Computed values

formula, case, method, remark, molecular adsorption energy (negative if bound) [eV]
"dehydrated amorphous SiO2 with 1.4 free OH groups per nm² and strained, exposed Si atoms", "SnCl4 adsorbed, 1.45 nm² surface unit cell", rev-vdW-DF2//r2SCAN+rVV10, not checked against measurements; one patch of a glass that a learned potential made; the slab has a lower form, -0.70